DFT results

Formula	Symmetry	Case	Method	E_vac − EF [eV]
InAg2SrGe	Imm2	(001) slab, top layer a half layer of Ag, then In	r²SCAN	4.17
Mn3GeC	I4/mcm	(001) slab, top layer MnGe, then Mn2C	r²SCAN	4.40
Pd3CaO4	Pm-3n	(111) slab, top layer Pd3O4, then Ca	r²SCAN	5.09
ZnSm	Pm-3m	(100) slab, top layer Sm, then Zn	r²SCAN	3.17
SnVNi2	C2/m	(100) slab, top layer a half layer of Sn, then Ni	r²SCAN	4.81
La3TiBi5	P63/mcm	(0001) surface, ending in Bi (out of TiBi2) over La3Bi3	r2SCAN+rVV10	4.00
Ba2NiO4	I4/mmm	(001) surface, ending in BaO over NiO2	r²SCAN	3.09
Mo5Ta3	Immm	(001) slab, top layer TaMo, then Mo	r²SCAN	4.67